{"formula": "AlB7P8", "sg": "Pmm2, No. 25", "xc": "HSE06@PBE", "calculated band gap [eV]": 1.0}
{"formula": "Ge2Si3", "sg": "C2/m", "xc": "LDA", "calculated band gap [eV]": 0.4}